Crystal & Space group & System & lab value & Method & Remark & Surface energy [J/m²] \\
\hline
AlBNSb & P3m1 & (11$\bar{2}$0) slab, thickness t = 6.8 Å & - & DFT (PBEsol) & - & 0.40 \\
In2CS & R3m & (11-20) surface, 5.7 Å film & - & DFT-LDA & doubtful: it includes the strain energy of another functional's geometry & 1.11 \\
Pd$_2$SnGe & Pmn2$_1$ & (100) slab, thickness t = 3.6 Å & - & DFT-LDA & - & 1.23 \\
WC-type NbN & - & (11$\bar{2}$0) slab, thickness t = 13.2 Å & - & SevenNet-l3i5 (machine-learned potential) & - & 2.77 \\
Sn$_3$Ge$_2$Pb & Imm2 & (010) slab, thickness t = 13.4 Å & - & PET-OMAD-S (machine-learned potential) & - & 0.72 \\
HfNiGe$_2$ & Pmn2$_1$ & (100) slab, thickness t = 3.9 Å & - & PET-OMat-S (machine-learned potential) & - & 1.09 \\
HfWTe8 & P422 & (100) surface, 19.8 Å film & - & DFT (PBEsol) & doubtful: it includes the strain energy of another functional's geometry & 0.24 \\
Mg$_5$CdO$_6$ & C2/m & (100) slab, thickness t = 9.2 Å & - & DFT (r2SCAN) & doubtful: it includes the strain energy of another functional's geometry & 2.47 \\
awaruite (FeNi$_3$) & - & (111) slab, thickness t = 6.0 Å & - & DFT (PBEsol) & - & 2.38 \\
B2 CoFe & Pm-3m & (110) surface, 6.0 Å film & - & DFT (PBE) & - & 2.35 \\
rock-salt ScN & Fm$\bar{3}$m & (001) slab, thickness t = 9.0 Å & - & PBE+D2 & doubtful: it includes the strain energy of another functional's geometry & 1.58 \\
TiO2 & Pnma & (001) surface, 4.5 Å film & TiO2 (rutile, P42/mnm): mean surface energy = 2.2 J/m² (anhydrous surface) & DFT (r2SCAN) & - & 0.87 \\
GaAlPSb & R3m & (11$\bar{2}$0) slab, thickness t = 4.1 Å & - & revPBE & doubtful: it includes the strain energy of another functional's geometry & 0.31 \\
SC16 AlAs & - & (001) slab, thickness t = 13.9 Å & - & MACE-MPA-0+D3(BJ) (machine-learned potential) & - & 0.71 \\
Zr$_3$WRu$_2$Si$_3$ & Amm2 & (010) slab, thickness t = 5.9 Å & - & DFT (PBE) & - & 2.47 \\
InGaNSb & P3m1 & (11-20) surface, 3.9 Å film & - & DFT (r2SCAN) & doubtful: it includes the strain energy of another functional's geometry & 0.21 \\
Na2CdCl4 & Pbam & (010) surface, 5.9 Å film & - & DFT (PBEsol) & - & 0.23 \\
chalcopyrite MgSnP$_2$ & - & (110) slab, thickness t = 4.2 Å & - & DFT (PBEsol) & doubtful: it includes the strain energy of another functional's geometry & 0.68 \\
CdHgZn$_2$S$_4$ & Cm & (010) slab, thickness t = 7.9 Å & - & DFT (PBEsol) & - & 0.31 \\
Co3Al4 & C2/m & (001) surface, 4.5 Å film & - & DFT (PBE) & doubtful: it includes the strain energy of another functional's geometry & 1.81 \\
AgCuS & Cmcm & (010) slab, thickness t = 13.5 Å & - & revPBE+D3(BJ) & doubtful: it includes the strain energy of another functional's geometry & 0.95 \\
BaSeS & Cc & (010) slab, thickness t = 7.2 Å & - & DFT (PBEsol) & - & 0.60 \\
AuInSn & I4mm & (110) slab, thickness t = 4.7 Å & - & PET-MAD-S 1.6 (machine-learned potential) & - & 0.45 \\
ZrVWC$_2$ & R3m & (11$\bar{2}$0) slab, thickness t = 4.6 Å & - & DFT (PBEsol) & - & 3.05 \\
B1 MgO & - & (110) slab, thickness t = 10.5 Å & MgO (Fm-3m): surface energy = 1.2 J/m² (single crystal, solid-vapour) & WC & doubtful: it includes the strain energy of another functional's geometry & 2.29 \\
BeZn2S2Te & Imm2 & (010) surface, 5.9 Å film & - & PET-OMat-S (machine-learned potential) & - & 0.41 \\
HfPtSi & Pnma & (110) surface, 6.7 Å film & - & MACE-MPA-0 (machine-learned potential) & - & 1.98 \\
C40 TaSi$_2$ & - & (0001) slab, thickness t = 6.6 Å & - & DFT-LDA & doubtful: it includes the strain energy of another functional's geometry & 2.68 \\
Ti$_2$AgIn & P4mm & (110) slab, thickness t = 7.0 Å & - & DFT-LDA & - & 1.51 \\
HfO$_2$ & P4$_2$/nmc & (100) slab, thickness t = 16.2 Å & - & PET-MAD-S 1.6 (machine-learned potential) & - & 1.49 \\
WCrN2 & I4mm & (110) surface, 5.9 Å film & - & DFT-LDA & doubtful: it includes the strain energy of another functional's geometry & 2.05 \\
TaRe & Cmmm & (100) slab, thickness t = 6.3 Å & - & r2SCAN+SOC & doubtful: it includes the strain energy of another functional's geometry & 3.71 \\